Computed values

r²SCAN+rVV10 run on AlGeSe [P63mc, No. 186] (remark: the crystal is unstable) finished: energy to release solid Se = 1.73 eV per Se atom